Relaxed structures from a DFT study of Fe on Si's site at the Si core of the basal 30° Shockley partial in SiC (P63mc)

They can include metastable forms and reference structures, such as a clean host or a free molecule. Learned potentials proposed many of the starting structures, and made any amorphous part.

The defect in the dipole's cell (C448FeSi447, charge -2, net moment 2 μB), relaxed in r2SCAN:
896
Lattice="19.1785 -20.1684 -0.681 18.2296 20.1684 0.7312 0 0 12.3107" pbc="T T T"
C 20.707 -0.311 0.02
Si 11.869 0.265 0.049
Si 17.148 0.311 0.037
Si 20.823 -2.198 0.141
C 15.395 -0.33 0.091
C 17.271 -17.955 0.185
Si 20.833 -17.333 0.19
C 20.888 -15.442 0.245
C 20.897 -5.354 0.246
Si 19.108 -4.727 0.233
C 19.051 -2.833 0.164
C 24.427 -2.822 0.197
Si 15.493 -2.219 0.197
Si 26.224 -2.115 0.219
C 15.554 -15.432 0.28
Si 19.111 -14.809 0.255
C 19.142 -12.913 0.288
C 24.502 -12.928 0.313
Si 15.583 -12.289 0.323
Si 20.925 -12.29 0.29
C 15.594 -10.402 0.325
C 20.932 -10.399 0.302
Si 17.369 -9.772 0.302
Si 22.714 -9.762 0.323
C 17.362 -7.878 0.286
C 22.706 -7.864 0.319
Si 15.583 -7.26 0.3
Si 20.92 -7.242 0.285
C 15.562 -5.374 0.274
Si 13.783 -4.756 0.313
Si 24.47 -4.697 0.284
C 13.742 -2.862 0.278
Si 10.249 -2.319 0.338
C 13.808 -12.899 0.364
C 10.258 -10.39 0.429
C 26.288 -10.407 0.384
Si 12.036 -9.776 0.376
Si 28.07 -9.767 0.45
C 12.033 -7.891 0.357
Si 10.253 -7.287 0.418
Si 26.284 -7.209 0.393
C 10.249 -5.413 0.422
C 26.277 -5.308 0.362
C 28.066 -7.86 0.475
Si 8.479 -4.786 0.496
Si 29.885 -4.691 0.541
C 8.486 -2.907 0.535
C 31.668 -5.351 0.591
C 29.928 -2.81 0.6
Si 4.996 -2.222 0.648
Si 8.666 0.247 0.591
C 3.219 -2.845 0.662
Si 31.727 -2.168 0.679
C 5.073 -0.328 0.746
C 31.854 -0.281 0.827
Si 3.323 0.312 0.773
Si 35.413 0.322 0.829
Si 30.051 0.372 0.845
C 3.425 2.202 0.87
Si 7.05 2.787 0.936
C 8.848 2.114 0.989
C 30.226 2.268 1.017
Si 33.734 2.844 0.953
C 7.09 4.684 0.994
Si 5.303 5.338 0.962
Si 7.112 7.861 1.04
Si 28.476 2.938 1.121
Si 10.699 5.297 1.122
Si 32.013 5.373 1.066
C 10.69 7.21 1.123
C 28.499 4.832 1.176
Si 26.72 5.41 1.242
C 26.71 7.299 1.236
Si 12.473 7.854 1.206
Si 28.49 7.898 1.176
C 12.464 9.752 1.215
Si 24.928 10.396 1.229
C 24.928 12.281 1.224
Si 12.469 12.928 1.245
C 24.985 2.254 1.324
C 12.498 4.683 1.26
C 23.179 4.757 1.329
Si 16.08 5.349 1.331
Si 21.408 5.371 1.348
C 16.053 7.246 1.285
C 21.382 7.266 1.313
Si 17.829 7.876 1.306
Si 23.156 7.894 1.287
C 17.818 9.766 1.293
C 23.149 9.778 1.268
Si 14.248 10.392 1.261
Si 19.597 10.399 1.293
C 14.252 12.291 1.279
C 19.602 12.293 1.299
Si 17.825 12.917 1.307
Si 23.158 12.907 1.27
C 17.85 14.806 1.336
C 23.173 14.792 1.3
Si 16.075 15.442 1.334
Si 21.408 15.431 1.335
C 14.341 2.19 1.426
C 19.705 2.216 1.436
Si 12.526 2.786 1.356
Si 17.922 2.836 1.433
Si 23.23 2.863 1.38
C 17.866 4.726 1.363
C 16.129 17.335 1.393
Si 17.915 17.965 1.411
Si 19.811 0.319 1.545
Si 25.079 0.346 1.452
C 18.002 19.86 1.49
C 18.058 -0.321 1.582
C 23.321 -0.295 1.558
Si 14.454 0.298 1.604
C 19.932 -17.959 1.715
Si 18.164 -17.329 1.732
C 16.393 -2.846 1.736
C 21.726 -2.824 1.704
Si 18.153 -2.21 1.691
Si 23.505 -2.176 1.694
C 12.663 -0.352 1.697
C 18.217 -15.438 1.788
Si 16.444 -14.806 1.819
Si 21.792 -14.815 1.794
C 21.819 -12.917 1.826
Si 18.251 -12.29 1.832
Si 23.606 -12.294 1.849
C 18.261 -10.401 1.839
Si 20.039 -9.767 1.838
C 14.695 -7.879 1.848
C 20.031 -7.872 1.826
Si 18.249 -7.252 1.818
C 18.225 -5.364 1.783
C 23.578 -5.343 1.826
Si 16.443 -4.739 1.795
Si 21.784 -4.716 1.78
C 27.194 -2.744 1.832
Si 12.829 -2.235 1.809
C 16.473 -12.911 1.852
Si 12.924 -12.276 1.915
C 12.929 -10.394 1.907
C 23.61 -10.399 1.869
Si 14.703 -9.771 1.867
Si 25.394 -9.759 1.913
C 25.387 -7.853 1.921
Si 12.914 -7.267 1.884
Si 23.597 -7.23 1.864
C 12.894 -5.379 1.869
Si 11.114 -4.759 1.945
Si 27.183 -4.654 1.91
Si 9.365 -9.777 1.975
C 9.362 -7.898 1.963
Si 7.589 -7.278 2.023
Si 28.962 -7.221 2.032
C 7.597 -5.401 2.045
C 28.97 -5.326 2.049
C 11.067 -2.832 1.952
Si 5.837 -4.751 2.104
Si 7.664 -2.26 2.117
Si 29.025 -2.14 2.12
Si 32.573 -4.713 2.151
C 5.875 -2.856 2.162
C 32.626 -2.82 2.215
Si 2.344 -2.208 2.212
C 7.826 -0.368 2.195
Si 27.578 0.547 2.194
Si 34.42 -2.195 2.257
C 2.419 -0.314 2.289
Si 0.664 0.319 2.31
Si 6.024 0.287 2.275
C 29.227 -0.283 2.419
C 34.514 -0.302 2.356
Si 32.739 0.332 2.378
C 6.126 2.174 2.442
Si 4.343 2.819 2.426
C 32.85 2.223 2.49
Si 31.091 2.865 2.548
C 4.395 4.712 2.485
Si 9.782 2.727 2.62
C 9.792 4.644 2.625
C 31.131 4.759 2.615
Si 8.001 5.309 2.558
C 8.008 7.22 2.584
C 27.612 2.353 2.697
Si 29.37 5.416 2.694
C 29.381 7.302 2.71
Si 9.793 7.85 2.652
C 9.787 9.753 2.679
Si 11.569 10.395 2.744
Si 25.857 2.908 2.822
C 25.827 4.792 2.802
Si 13.397 5.329 2.801
Si 24.06 5.392 2.848
C 13.376 7.23 2.761
C 24.043 7.283 2.824
Si 15.155 7.867 2.812
Si 20.495 7.883 2.849
Si 25.821 7.898 2.779
C 15.143 9.759 2.806
C 20.485 9.771 2.831
C 25.815 9.778 2.761
Si 16.925 10.396 2.829
Si 22.263 10.401 2.811
C 11.568 12.298 2.769
C 16.93 12.292 2.841
C 22.267 12.291 2.812
Si 15.149 12.919 2.828
Si 20.494 12.915 2.839
C 11.607 2.135 2.898
C 22.351 2.231 2.943
C 15.192 4.713 2.87
C 20.526 4.737 2.899
Si 18.749 5.36 2.894
C 18.721 7.256 2.853
C 15.174 14.81 2.857
C 20.515 14.802 2.868
Si 18.746 15.437 2.884
C 18.794 17.33 2.94
C 26.041 -0.251 3.014
C 17.038 2.206 2.982
Si 15.242 2.824 2.954
Si 20.581 2.846 2.961
C 15.403 -0.334 3.136
C 20.689 -0.311 3.109
Si 17.152 0.31 3.096
Si 22.442 0.333 3.063
C 19.047 -2.834 3.245
Si 20.816 -2.197 3.22
C 17.272 -17.954 3.261
Si 20.835 -17.333 3.265
C 20.889 -15.442 3.322
Si 19.113 -14.809 3.332
C 15.563 -5.375 3.349
C 20.894 -5.355 3.326
Si 19.106 -4.728 3.312
C 13.742 -2.866 3.335
C 24.441 -2.793 3.271
Si 15.493 -2.222 3.262
Si 26.231 -2.107 3.284
Si 11.793 0.254 3.297
C 15.556 -15.431 3.358
C 13.811 -12.899 3.442
C 19.142 -12.913 3.366
C 24.5 -12.925 3.39
Si 15.585 -12.288 3.399
Si 20.925 -12.29 3.367
C 15.594 -10.401 3.399
C 20.932 -10.399 3.38
Si 17.37 -9.771 3.379
Si 22.714 -9.764 3.402
C 12.033 -7.891 3.434
C 17.363 -7.878 3.362
C 22.704 -7.866 3.398
Si 15.584 -7.261 3.377
Si 20.919 -7.243 3.364
C 26.277 -5.309 3.441
Si 13.784 -4.758 3.386
Si 24.477 -4.688 3.359
C 10.256 -10.387 3.507
C 26.288 -10.407 3.462
Si 12.036 -9.775 3.452
Si 28.07 -9.767 3.527
Si 10.252 -7.288 3.486
Si 26.283 -7.211 3.471
C 10.247 -5.415 3.493
C 28.065 -7.86 3.553
Si 8.476 -4.792 3.585
Si 29.885 -4.69 3.617
C 8.474 -2.917 3.646
Si 10.229 -2.317 3.598
C 31.668 -5.349 3.668
C 3.22 -2.844 3.734
C 29.926 -2.797 3.677
Si 4.998 -2.222 3.717
Si 31.733 -2.179 3.758
C 5.083 -0.327 3.79
Si 3.328 0.312 3.83
Si 8.594 0.262 3.841
C 31.84 -0.287 3.912
Si 35.416 0.323 3.902
C 3.429 2.202 3.944
Si 30.066 0.362 3.966
Si 7.036 2.802 4.021
Si 33.736 2.846 4.027
Si 5.299 5.343 4.04
C 8.812 2.138 4.085
C 30.203 2.248 4.096
C 7.082 4.694 4.074
Si 32.018 5.376 4.142
Si 7.111 7.861 4.117
C 10.218 -0.507 4.16
Si 28.463 2.912 4.212
C 28.486 4.8 4.245
Si 10.701 5.297 4.197
C 10.691 7.21 4.2
C 12.504 4.688 4.331
Si 26.715 5.407 4.319
C 26.711 7.295 4.313
Si 12.473 7.853 4.283
Si 28.489 7.904 4.252
C 12.465 9.752 4.293
C 23.149 9.777 4.345
Si 14.248 10.392 4.338
Si 24.928 10.397 4.306
C 24.929 12.282 4.3
Si 12.468 12.929 4.322
Si 23.158 12.908 4.345
C 24.996 2.261 4.399
Si 12.539 2.796 4.428
C 17.864 4.725 4.441
C 23.182 4.755 4.406
Si 16.078 5.348 4.409
Si 21.409 5.371 4.425
C 16.052 7.245 4.363
C 21.384 7.266 4.39
Si 17.829 7.876 4.384
Si 23.157 7.893 4.364
C 17.817 9.766 4.371
Si 19.597 10.399 4.371
C 14.251 12.292 4.357
C 19.602 12.293 4.377
Si 17.825 12.917 4.384
C 17.851 14.805 4.414
C 23.173 14.792 4.373
Si 16.076 15.442 4.41
Si 21.408 15.431 4.41
Si 25.12 0.365 4.506
C 14.358 2.191 4.498
C 19.702 2.216 4.517
Si 17.918 2.834 4.512
Si 23.229 2.861 4.455
C 16.131 17.335 4.468
Si 17.917 17.965 4.488
C 23.359 -0.288 4.606
Si 19.797 0.319 4.627
C 18.002 19.86 4.567
C 18.038 -0.32 4.665
Si 14.539 0.297 4.667
C 19.936 -17.96 4.791
Si 18.167 -17.329 4.808
C 16.382 -2.842 4.815
C 21.731 -2.82 4.778
Si 18.145 -2.208 4.77
Si 23.508 -2.171 4.769
C 12.848 -0.366 4.753
C 18.219 -15.438 4.866
Si 16.446 -14.805 4.896
Si 21.788 -14.811 4.872
C 16.474 -12.909 4.93
C 21.818 -12.915 4.904
Si 18.252 -12.289 4.91
Si 23.606 -12.294 4.928
C 18.26 -10.4 4.917
C 23.61 -10.399 4.947
Si 14.707 -9.777 4.944
Si 20.039 -9.767 4.916
C 14.706 -7.892 4.925
C 20.029 -7.872 4.904
Si 18.247 -7.251 4.896
Si 23.598 -7.229 4.939
C 12.928 -5.418 4.946
C 18.221 -5.363 4.862
C 23.58 -5.338 4.899
Si 16.437 -4.737 4.874
Si 21.785 -4.714 4.856
C 27.193 -2.734 4.904
Si 12.874 -2.261 4.883
Si 12.924 -12.276 4.99
C 12.929 -10.394 4.984
Si 25.393 -9.76 4.992
C 9.364 -7.889 5.041
C 25.386 -7.852 4.999
Si 12.93 -7.287 4.962
Si 11.154 -4.838 5.019
Si 27.184 -4.653 4.984
C 11.167 -3.008 5.021
Si 9.366 -9.772 5.054
Si 7.588 -7.28 5.102
Si 28.962 -7.221 5.108
C 7.589 -5.405 5.125
C 28.971 -5.323 5.124
Si 5.827 -4.757 5.183
Si 32.577 -4.718 5.228
C 5.843 -2.87 5.241
Si 7.601 -2.252 5.199
Si 29.017 -2.14 5.21
C 32.633 -2.825 5.289
Si 2.352 -2.209 5.289
Si 34.427 -2.198 5.332
C 7.614 -0.358 5.295
C 2.439 -0.313 5.364
C 34.524 -0.304 5.425
Si 0.674 0.318 5.385
Si 5.928 0.302 5.366
Si 32.761 0.333 5.447
C 29.157 -0.257 5.498
C 6.101 2.188 5.523
Si 4.332 2.831 5.506
C 32.849 2.224 5.561
Si 31.091 2.864 5.627
C 4.389 4.72 5.563
Si 8.003 5.31 5.635
Si 9.8 2.74 5.687
C 9.797 4.652 5.702
C 31.13 4.756 5.686
C 8.008 7.22 5.662
Si 9.793 7.849 5.73
C 27.592 2.372 5.78
Si 29.37 5.414 5.76
C 13.374 7.228 5.839
C 29.379 7.298 5.779
C 9.787 9.752 5.756
C 25.816 9.779 5.838
Si 11.569 10.395 5.822
C 11.568 12.299 5.847
C 10.244 -0.516 5.901
Si 25.84 2.922 5.906
C 25.824 4.797 5.883
Si 13.395 5.326 5.882
Si 24.056 5.396 5.928
C 18.722 7.255 5.93
C 24.043 7.284 5.902
Si 15.154 7.866 5.889
Si 20.497 7.883 5.926
Si 25.821 7.899 5.856
C 15.143 9.758 5.884
C 20.486 9.771 5.909
Si 16.925 10.395 5.907
Si 22.264 10.401 5.889
C 16.93 12.291 5.918
C 22.268 12.292 5.889
Si 15.15 12.918 5.905
Si 20.495 12.915 5.916
C 15.177 14.808 5.934
C 20.517 14.803 5.945
C 11.638 2.154 5.958
C 22.36 2.23 6.02
Si 15.238 2.823 6.035
Si 20.584 2.845 6.039
C 15.19 4.713 5.951
C 20.529 4.736 5.977
Si 18.75 5.359 5.971
Si 18.747 15.438 5.961
C 18.798 17.332 6.017
C 25.945 -0.286 6.067
Si 22.465 0.334 6.13
C 17.035 2.206 6.064
C 15.394 -0.33 6.248
C 20.707 -0.311 6.179
Si 11.869 0.265 6.204
Si 17.147 0.311 6.195
Si 27.59 0.553 6.15
C 17.273 -17.955 6.336
Si 20.833 -17.333 6.345
C 19.051 -2.833 6.32
C 24.43 -2.801 6.349
Si 20.821 -2.198 6.297
C 15.556 -15.43 6.433
C 20.888 -15.442 6.4
Si 19.112 -14.809 6.411
C 19.142 -12.913 6.444
Si 20.925 -12.29 6.445
C 17.362 -7.878 6.441
Si 20.919 -7.242 6.442
C 15.562 -5.374 6.43
C 20.896 -5.353 6.402
Si 19.107 -4.727 6.389
Si 24.473 -4.693 6.438
C 13.741 -2.862 6.434
Si 15.492 -2.219 6.353
Si 26.211 -2.135 6.363
C 13.809 -12.899 6.517
C 24.502 -12.928 6.468
Si 15.585 -12.288 6.478
C 15.594 -10.401 6.48
C 20.933 -10.399 6.458
C 26.288 -10.406 6.539
Si 12.036 -9.775 6.531
Si 17.369 -9.771 6.457
Si 22.714 -9.762 6.479
C 12.033 -7.891 6.512
C 22.705 -7.863 6.475
Si 15.583 -7.26 6.455
Si 26.284 -7.209 6.548
C 26.278 -5.302 6.517
Si 13.782 -4.756 6.469
Si 10.249 -2.319 6.493
C 10.257 -10.389 6.583
Si 28.07 -9.767 6.604
C 28.065 -7.859 6.629
Si 10.253 -7.287 6.574
C 10.249 -5.413 6.578
C 31.672 -5.351 6.745
Si 8.478 -4.786 6.651
Si 29.89 -4.694 6.692
C 8.486 -2.906 6.691
C 29.939 -2.802 6.745
Si 8.666 0.247 6.747
C 3.219 -2.845 6.818
Si 4.996 -2.222 6.804
Si 31.75 -2.187 6.833
C 5.073 -0.328 6.902
Si 3.323 0.312 6.928
C 31.887 -0.295 6.971
Si 30.143 0.345 7.042
Si 35.422 0.323 6.977
C 3.426 2.202 7.025
C 8.848 2.114 7.144
Si 7.05 2.787 7.092
Si 33.738 2.847 7.104
C 7.09 4.684 7.15
Si 5.303 5.338 7.118
C 30.209 2.246 7.169
Si 32.017 5.375 7.219
Si 7.112 7.861 7.195
Si 28.481 2.966 7.3
C 28.495 4.828 7.318
Si 10.699 5.297 7.278
C 10.69 7.21 7.279
Si 28.49 7.901 7.329
C 12.498 4.683 7.415
Si 26.714 5.413 7.402
C 16.053 7.246 7.44
C 26.71 7.297 7.39
Si 12.473 7.854 7.361
Si 23.158 7.893 7.444
C 12.465 9.752 7.37
C 17.818 9.765 7.448
C 23.149 9.776 7.423
Si 14.248 10.392 7.416
Si 19.597 10.398 7.448
Si 24.928 10.396 7.385
C 14.252 12.291 7.435
C 24.928 12.28 7.379
Si 12.47 12.927 7.4
Si 23.158 12.907 7.425
C 25.002 2.252 7.484
Si 12.525 2.786 7.512
Si 23.232 2.86 7.54
C 17.866 4.726 7.518
C 23.184 4.753 7.485
Si 16.08 5.349 7.486
Si 21.41 5.369 7.504
C 21.385 7.264 7.468
Si 17.83 7.876 7.461
C 19.603 12.293 7.454
Si 17.826 12.916 7.462
C 17.851 14.805 7.491
C 23.173 14.792 7.455
Si 16.077 15.441 7.488
Si 21.408 15.431 7.49
C 16.132 17.335 7.545
Si 25.087 0.35 7.62
C 14.34 2.19 7.582
C 19.707 2.216 7.593
Si 17.922 2.836 7.589
Si 17.919 17.965 7.565
C 18.006 19.86 7.64
C 18.06 -0.321 7.738
C 23.347 -0.297 7.699
Si 19.813 0.32 7.702
Si 18.153 -2.209 7.848
Si 14.453 0.298 7.76
C 19.932 -17.959 7.869
Si 18.164 -17.329 7.886
C 18.217 -15.438 7.943
Si 21.791 -14.816 7.949
C 18.225 -5.364 7.939
Si 21.784 -4.715 7.936
C 16.394 -2.845 7.891
C 21.73 -2.822 7.858
Si 23.508 -2.179 7.858
C 12.662 -0.352 7.852
Si 16.444 -14.806 7.974
C 16.473 -12.911 8.007
C 21.819 -12.917 7.982
Si 18.251 -12.29 7.988
Si 23.606 -12.294 8.005
C 18.261 -10.401 7.995
C 23.61 -10.399 8.024
Si 14.703 -9.771 8.022
Si 20.039 -9.767 7.994
C 14.695 -7.879 8.003
C 20.03 -7.872 7.982
Si 12.913 -7.267 8.04
Si 18.249 -7.251 7.974
Si 23.598 -7.228 8.019
C 12.894 -5.379 8.024
C 23.581 -5.336 7.979
Si 16.443 -4.738 7.951
C 27.207 -2.723 7.979
Si 12.829 -2.235 7.965
Si 12.925 -12.275 8.067
C 12.929 -10.394 8.061
Si 9.365 -9.777 8.132
Si 25.394 -9.759 8.069
C 9.362 -7.898 8.118
C 25.387 -7.851 8.076
Si 11.114 -4.759 8.1
Si 27.19 -4.65 8.063
C 11.067 -2.832 8.107
Si 7.589 -7.278 8.178
Si 28.963 -7.222 8.186
C 7.597 -5.401 8.201
C 28.974 -5.325 8.199
Si 5.837 -4.751 8.26
Si 32.577 -4.718 8.309
C 5.875 -2.856 8.317
Si 7.664 -2.26 8.272
Si 29.059 -2.158 8.292
C 32.635 -2.826 8.369
Si 2.344 -2.208 8.367
Si 34.429 -2.198 8.411
C 7.826 -0.368 8.35
C 2.419 -0.314 8.444
Si 6.024 0.286 8.431
C 34.537 -0.304 8.501
Si 0.664 0.319 8.465
Si 32.778 0.332 8.533
Si 27.655 0.547 8.525
C 29.298 -0.296 8.58
C 6.125 2.174 8.598
C 32.855 2.225 8.635
Si 4.343 2.819 8.582
C 4.395 4.712 8.64
Si 31.095 2.862 8.714
Si 8.001 5.309 8.713
C 8.008 7.22 8.739
Si 9.782 2.727 8.775
C 9.792 4.644 8.78
C 31.131 4.757 8.761
Si 9.793 7.85 8.807
C 9.787 9.753 8.833
C 27.633 2.369 8.864
Si 29.372 5.418 8.851
C 13.376 7.23 8.916
C 29.381 7.302 8.857
Si 25.822 7.898 8.937
C 25.816 9.777 8.916
Si 11.569 10.394 8.899
C 11.569 12.298 8.924
Si 25.864 2.908 8.999
C 15.192 4.713 9.025
C 25.832 4.789 8.96
Si 13.397 5.329 8.956
Si 18.75 5.359 9.05
Si 24.062 5.391 9.009
C 18.721 7.255 9.008
C 24.045 7.281 8.98
Si 15.155 7.866 8.967
Si 20.496 7.882 9.004
C 15.144 9.758 8.961
C 20.486 9.77 8.986
Si 16.925 10.395 8.984
Si 22.263 10.401 8.966
C 16.931 12.291 8.996
C 22.267 12.291 8.967
Si 15.151 12.918 8.983
Si 20.494 12.915 8.994
C 15.178 14.808 9.012
C 20.515 14.802 9.023
Si 18.746 15.437 9.04
C 11.607 2.135 9.054
C 17.038 2.206 9.137
C 22.36 2.23 9.098
Si 15.242 2.824 9.11
Si 20.585 2.845 9.118
C 20.529 4.736 9.055
C 18.793 17.331 9.095
C 26.07 -0.248 9.17
Si 22.461 0.334 9.224
C 15.404 -0.334 9.291
C 20.704 -0.31 9.26
Si 17.153 0.31 9.251
C 17.273 -17.956 9.415
Si 20.834 -17.334 9.421
C 19.051 -2.833 9.4
C 24.45 -2.788 9.427
Si 15.493 -2.222 9.417
Si 20.821 -2.197 9.379
C 15.555 -15.431 9.511
C 20.889 -15.443 9.478
Si 19.112 -14.81 9.488
C 19.142 -12.913 9.521
C 24.5 -12.925 9.545
Si 20.925 -12.29 9.522
C 20.932 -10.399 9.535
Si 17.369 -9.772 9.534
C 17.363 -7.878 9.517
Si 15.584 -7.261 9.533
Si 20.919 -7.243 9.52
C 15.563 -5.375 9.504
C 20.896 -5.354 9.481
Si 13.784 -4.758 9.541
Si 19.107 -4.727 9.467
Si 24.482 -4.686 9.517
C 13.743 -2.866 9.49
Si 26.247 -2.116 9.459
Si 11.793 0.254 9.453
C 13.809 -12.899 9.595
Si 15.584 -12.288 9.554
C 15.594 -10.401 9.555
C 26.288 -10.406 9.617
Si 12.036 -9.776 9.608
Si 22.714 -9.763 9.556
C 12.033 -7.891 9.59
C 22.704 -7.866 9.551
Si 10.252 -7.289 9.642
Si 26.285 -7.208 9.625
C 10.247 -5.416 9.648
C 26.282 -5.304 9.592
C 10.257 -10.389 9.661
Si 28.071 -9.767 9.682
C 28.066 -7.859 9.707
Si 8.476 -4.792 9.74
C 31.673 -5.355 9.824
Si 29.891 -4.7 9.773
C 8.474 -2.917 9.801
C 29.942 -2.823 9.826
Si 10.229 -2.317 9.754
C 3.219 -2.844 9.889
Si 4.997 -2.222 9.873
Si 31.744 -2.178 9.915
C 5.082 -0.327 9.945
C 31.903 -0.29 10.045
Si 3.326 0.311 9.986
Si 8.594 0.262 9.996
Si 30.139 0.345 10.134
Si 35.418 0.321 10.062
C 3.428 2.201 10.1
C 8.812 2.138 10.241
C 30.225 2.247 10.249
Si 7.036 2.802 10.177
Si 33.737 2.844 10.185
C 7.082 4.694 10.229
Si 5.299 5.343 10.196
C 10.218 -0.507 10.316
Si 32.016 5.375 10.298
Si 7.111 7.861 10.272
Si 28.48 2.916 10.409
C 28.496 4.813 10.392
Si 10.701 5.297 10.352
C 10.691 7.21 10.355
Si 12.473 7.853 10.438
Si 28.489 7.901 10.408
C 12.465 9.752 10.448
C 12.504 4.688 10.486
Si 26.72 5.405 10.485
C 16.052 7.245 10.518
C 21.384 7.265 10.545
C 26.711 7.295 10.468
Si 17.829 7.875 10.539
Si 23.157 7.894 10.521
C 17.817 9.765 10.526
C 23.149 9.777 10.5
Si 14.248 10.391 10.494
Si 19.597 10.398 10.526
Si 24.928 10.397 10.462
C 14.253 12.289 10.512
C 19.602 12.293 10.532
C 24.929 12.282 10.456
Si 12.471 12.925 10.479
Si 17.826 12.916 10.54
Si 23.158 12.907 10.501
C 23.173 14.792 10.528
C 25.007 2.26 10.56
Si 12.539 2.796 10.583
Si 23.241 2.859 10.617
C 17.865 4.725 10.596
C 23.184 4.753 10.562
Si 16.079 5.348 10.564
Si 21.411 5.369 10.581
C 17.851 14.806 10.569
Si 16.076 15.442 10.567
Si 21.408 15.431 10.565
C 16.13 17.335 10.626
Si 17.917 17.965 10.645
Si 25.156 0.369 10.712
C 14.357 2.191 10.654
C 19.704 2.215 10.67
Si 17.92 2.834 10.667
C 18.004 19.86 10.724
C 18.042 -0.319 10.817
C 23.374 -0.287 10.762
Si 14.539 0.297 10.822
Si 19.804 0.318 10.781
C 19.934 -17.96 10.948
C 21.736 -2.819 10.933
Si 18.146 -2.208 10.925
Si 23.522 -2.17 10.937
C 12.848 -0.366 10.909
Si 18.164 -17.331 10.965
C 18.217 -15.439 11.021
Si 21.788 -14.812 11.028
C 18.222 -5.363 11.017
Si 16.438 -4.737 11.029
Si 21.789 -4.713 11.012
C 16.383 -2.842 10.97
Si 12.874 -2.261 11.039
Si 16.443 -14.807 11.052
C 16.472 -12.91 11.085
C 21.818 -12.915 11.06
Si 12.923 -12.277 11.146
Si 18.25 -12.29 11.065
Si 23.606 -12.294 11.083
C 12.93 -10.394 11.139
C 18.26 -10.401 11.072
C 23.61 -10.399 11.102
Si 14.707 -9.777 11.1
Si 20.038 -9.768 11.071
Si 25.394 -9.759 11.146
C 14.706 -7.892 11.081
C 20.029 -7.872 11.059
Si 12.93 -7.287 11.117
Si 18.247 -7.251 11.051
Si 23.599 -7.23 11.093
C 12.928 -5.418 11.101
C 23.581 -5.342 11.051
Si 27.186 -4.647 11.142
C 27.2 -2.74 11.06
Si 9.366 -9.774 11.21
C 9.365 -7.89 11.197
C 25.388 -7.852 11.153
Si 11.154 -4.838 11.174
C 11.167 -3.008 11.177
Si 7.588 -7.28 11.257
Si 28.963 -7.221 11.265
C 7.589 -5.405 11.281
C 28.971 -5.327 11.28
Si 5.827 -4.757 11.338
Si 32.574 -4.715 11.387
C 5.843 -2.87 11.397
Si 7.601 -2.252 11.354
Si 2.351 -2.209 11.445
Si 29.04 -2.124 11.358
C 32.629 -2.824 11.451
Si 34.422 -2.196 11.492
C 7.614 -0.358 11.45
C 2.438 -0.313 11.521
Si 0.671 0.317 11.543
Si 5.928 0.302 11.522
C 29.306 -0.322 11.578
C 34.527 -0.304 11.588
Si 32.758 0.33 11.617
C 6.101 2.188 11.678
C 32.856 2.224 11.717
Si 4.332 2.831 11.662
C 4.388 4.72 11.718
Si 9.8 2.74 11.843
Si 31.097 2.865 11.789
C 31.131 4.76 11.841
Si 8.003 5.31 11.79
C 8.008 7.22 11.817
C 27.616 2.433 11.941
C 9.797 4.652 11.857
Si 29.367 5.412 11.925
C 29.38 7.299 11.935
Si 9.793 7.85 11.885
C 9.787 9.752 11.911
C 25.818 4.802 12.039
Si 13.395 5.326 12.037
C 13.374 7.228 11.995
Si 15.154 7.866 12.045
Si 25.821 7.898 12.013
C 15.143 9.758 12.039
C 25.816 9.779 11.993
Si 11.569 10.394 11.977
Si 22.264 10.401 12.044
C 11.569 12.298 12.002
C 22.268 12.292 12.044
C 10.244 -0.515 12.056
C 11.638 2.154 12.113
Si 25.879 2.908 12.073
C 15.19 4.713 12.106
C 20.528 4.736 12.131
Si 18.75 5.359 12.127
Si 24.059 5.397 12.085
C 18.721 7.255 12.085
C 24.04 7.288 12.058
Si 20.496 7.883 12.082
C 20.486 9.771 12.064
Si 16.925 10.395 12.062
C 16.93 12.291 12.074
Si 15.15 12.919 12.061
Si 20.495 12.915 12.071
C 15.176 14.809 12.09
C 20.517 14.803 12.101
Si 18.747 15.438 12.117
Fe 27.626 0.464 12.248
C 17.035 2.206 12.219
C 22.359 2.23 12.173
Si 15.238 2.823 12.19
Si 20.586 2.844 12.193
C 18.797 17.332 12.174
C 25.874 -0.332 12.28
Si 22.469 0.332 12.291
